DFT results

linear response in r2SCAN run on Rh₃In₂Se₂ (rhodium indium selenide) (space group R-3m) finished: electron-phonon mass enhancement parameter λ = 0.51
linear response in PBEsol run on Pb2InSnTe4 (space group R-3m) finished: electron-phonon mass enhancement parameter λ = 0.79